Computed values

AlN, pair made of a N vacancy and a H interstitial, Cs geometry, charge q = -2 by r2SCAN -> mean H–Al distance (defect H to 2 Al neighbours) 1.622 Å, total magnetic moment (spin contribution) 0 Bohr magnetons